HfTi2PdNi3As4 in Pm
functional: DFT (r2SCAN)
heat of formation: -0.78 eV per atom

RbAgF6 in R-3m
functional: DFT-PBEsol
heat of formation: -1.38 eV per atom

V2CuAl2Ga intermetallic in I4/mmm
functional: DFT-PBEsol
heat of formation: -0.20 eV per atom

CsIF2 in R-3m
functional: PET-MAD-S 1.6 (machine-learned potential)
heat of formation: -2.10 eV per atom

niobium ruthenium germanide Nb5RuGe2 in P-4m2
functional: MACE-MPA-0 (machine-learned potential)
heat of formation: -0.32 eV per atom

BaLuLiTe3 in P21/m
functional: PET-MAD-S 1.6+D3(BJ) (machine-learned potential)
heat of formation: -1.70 eV per atom

RhCu2Al4 intermetallic in Cmmm
functional: BEEF-vdW
heat of formation: -0.46 eV per atom

barium aluminum zirconium oxide BaAl2ZrO6 in I-42m
functional: DFT (r2SCAN)
heat of formation: -3.23 eV per atom

CaIn2Po4 in I422
functional: hybrid DFT (HSE06)
remark: doubtful: it includes the strain energy of another functional's geometry
heat of formation: -0.61 eV per atom

CoCu4Al7 in Cmm2
functional: MACE-MPA-0 (machine-learned potential)
heat of formation: -0.13 eV per atom

Ca3Zn3Hg in Imm2
functional: PET-OMAD-S (machine-learned potential)
heat of formation: -0.30 eV per atom

Ga2CS in P-4m2
functional: hybrid DFT (HSE06)
remark: doubtful: it includes the strain energy of another functional's geometry
heat of formation: -0.20 eV per atom

BaB6 in Pm-3m
functional: rSCAN
remark: doubtful: it includes the strain energy of another functional's geometry
heat of formation: -0.48 eV per atom
experiment: formation enthalpy = -79.6 kcal/mol, or -0.493 eV/atom (298 K)

BaSnScNbO6 in R3m
functional: SOGGA
remark: doubtful: it includes the strain energy of another functional's geometry
heat of formation: -2.75 eV per atom

CrNi6As in P4/mmm
functional: MACE-MPA-0 (machine-learned potential)
heat of formation: -0.07 eV per atom

TaPd6Al intermetallic in P4/mmm
functional: PET-OMat-S (machine-learned potential)
heat of formation: -0.60 eV per atom

Fe5Co2Ni intermetallic in I4/mmm
functional: PET-OMat-S (machine-learned potential)
heat of formation: -0.02 eV per atom

Sc6Cu2Ga3Sn in I4mm
functional: DFT-PBEsol
heat of formation: -0.52 eV per atom

sodium orthoantimonate (Na3SbO4) in P-43n
functional: DFT (LDA)
remark: doubtful: it includes the strain energy of another functional's geometry
heat of formation: -1.73 eV per atom
experiment: Na3SbO4 (phase not stated): formation enthalpy = -346.4 kcal/mol

Zr2AgGa3 intermetallic in R-3m
functional: PET-OMat-S (machine-learned potential)
heat of formation: -0.41 eV per atom

tungsten silver selenide W6AgSe8 in R-3
functional: optB88-vdW
remark: doubtful: it includes the strain energy of another functional's geometry
heat of formation: -0.25 eV per atom

SrAsF in Cmcm
functional: TPSS
remark: doubtful: it includes the strain energy of another functional's geometry
heat of formation: -2.37 eV per atom

HgAlSbS in R3m
functional: DFT-PBEsol
heat of formation: -0.27 eV per atom

C10Br8N2 in P21/c
functional: rVV10
heat of formation: 0.27 eV per atom